First-principles data

formula	case	method	remark	binding energy (positive if bound) relative to interstitial F 5.2 Å into the amorphous GeO2 (Fermi level at the VBM of Ge) [eV]	binding energy (positive if bound) relative to interstitial F 5.2 Å into the amorphous GeO2 (Fermi level at mid-gap of Ge) [eV]
Ge dangling bond (backed by three O) with added F near the interface of nitrided GeO2 on Ge(001)	5.1 Å from interface 1 on the amorphous GeO2 side	hybrid DFT (HSE06)	one site in one model; the defect moves or rebonds away from this site; the site was built around H, so may be tight; a lower structure may be missing; not checked against measurements	1.42	1.42